Simulation summary

CaRa4Cl10 [I4/m] by r2SCAN+rVV10 -> mean Bader basin volume (Ra) 30.3 Å³, mean Bader basin volume (Ca) 14.5 Å³, mean Bader basin volume (Cl) 33.2 Å³
ZnNi2Sr [R3m] by r²SCAN -> resistivity times mean free path along worst axis 36.0 ×10⁻¹⁶ Ω m²
Cr2Ti7O17 [P-1] by r2SCAN+U -> nearest neighbours (Ti–O) 1.87 Å, nearest neighbours (Cr–O) 1.93 Å
NbFr2OCl5 [I4mm] by r2SCAN+rVV10 -> energy above hull 0.0 meV/atom, density 4.48 g/cm³, formation energy with spin-orbit coupling -2.177 eV/atom
PdAg5Au2 [Cm] by r²SCAN -> colour CIELAB (L*) 85, colour CIELAB (a*) 0.00, colour CIELAB (b*) 11, colour CIELAB (C*) 11
TbRhSn [P-62m], 119Sn Mössbauer spectrum by r²SCAN -> isomer shift against CaSnO3 or SnO2 (Sn) 1.71 mm/s, quadrupole splitting (Sn) 0.59 mm/s, field gradient Vzz (Sn) -7.08 ×10²¹ V/m², field gradient's asymmetry (Sn) 0.23
AlMgLaCa [F-43m] by r²SCAN -> interband ε2 (0.5 eV) 29, interband ε2 (0.75 eV) 52, interband ε2 (1 eV) 22, interband ε2 (1.25 eV) 23, interband ε2 (1.5 eV) 20, interband ε2 (2 eV) 26
AlCu5Sc6 [Cmmm] by r²SCAN -> colour CIELAB (L*) 70, colour CIELAB (a*) 4, colour CIELAB (b*) 4, colour CIELAB (C*) 5
C14H10Cl2N2O [P-1] by r2SCAN+rVV10 shifted to the HSE06 gap -> refractive index at long wavelengths 1.78, electronic permittivity 3.18, refractive index at 589 nm 1.83, birefringence at long wavelengths 0.136, birefringence at 589 nm 0.151, Abbe number 20
V8Cr2Ir [C2/m] by r²SCAN -> mean Bader charge (V) 0.41 e, mean Bader charge (Cr) -0.50 e, mean Bader charge (Ir) -2.27 e
SnPd6Ba2B [R-3m] by r²SCAN -> quadrupole coupling size (Pd) 92.8 MHz, highest NQR line (Pd) 26.7 MHz, field gradient Vzz (Sn) -18.8 ×10²¹ V/m², field gradient's asymmetry (Sn) 0.00, field gradient Vzz (B) 0.21 ×10²¹ V/m², field gradient's asymmetry (B) 0.00
Fe3Nb2Ge [P63/mmc] by r²SCAN -> plasma frequency 1.86 eV, rms Fermi velocity 1.58 ×10⁵ m/s, resistivity times mean free path 24.8 ×10⁻¹⁶ Ω m², lowest plasma frequency 1.82 eV, highest plasma frequency 1.87 eV, resistivity times mean free path along best axis 23.6 ×10⁻¹⁶ Ω m²
CuTiBaAs2 [I-4m2] by r²SCAN -> interband ε2 (3 eV) 11, interband ε2 (5 eV) 9.8
La2Pd4GaAl3 [P-4m2] by r²SCAN -> states at the Fermi level 0.68 per eV per atom
PdAgTl2Cl6 [I4/m] by r2SCAN+rVV10 -> mean Bader charge (Tl) 0.80 e, mean Bader charge (Ag) 0.75 e, mean Bader charge (Pd) 0.88 e, mean Bader charge (Cl) -0.54 e
SnLa2Se5 [Pbam] by r2SCAN+rVV10 -> energy of formation -1.67 eV/atom
PtTeIBr [P21/m] by r2SCAN+rVV10 -> electron mass within layers 0.32 m_e, electron density of states mass 0.75 m_e, effective density of conduction states at 300 K 1.6e+19 per cm³, distance to the next conduction band 0.00 eV, hole mass 0.52 m_e, hole mass within layers 0.54 m_e
NpUNa2N4 [P2/m] by r²SCAN -> nearest neighbours (U–N) 2.23 Å, nearest neighbours (Np–N) 2.28 Å, nearest neighbours (Na–N) 2.65 Å
ordered Ga0.875Al0.125As [F-43m] by r²SCAN -> electrons per atom (filled shells, As 4p) 3.7, band centre from the valence band top (filled shells, As 4p) -2.98 eV
LaSrSe2 [P4/mmm] by r2SCAN+rVV10 -> permittivity at 633 nm (ε1) 1.0, permittivity at 633 nm (ε2) 2.5
AlAu5Sr [I-4m2] by r²SCAN -> energy of formation -0.51 eV/atom
LaZrPt [P4/nmm] by r²SCAN -> resistivity times mean free path along worst axis 14.4 ×10⁻¹⁶ Ω m²
Pd2CuRb3F9 [C2/m] by r2SCAN+U -> field gradient Vzz (Cu) -24.2 ×10²¹ V/m², field gradient's asymmetry (Cu) 0.01, quadrupole coupling size (Cu) 129 MHz, highest NQR line (Cu) 64.4 MHz
FeHfGe [P4/nmm] by r²SCAN -> volume 15.9 Å³/atom